Calculated properties

At the DFT (r2SCAN) level, Nb₃Te₄ (P6₃/m, #176) shows a heat of formation of -0.56 eV per atom.
According to DFT (r2SCAN), La₂NaS₃(0001) surface (P3̄m1, #164) (another cut) has a specific surface energy of 0.64 J m-2.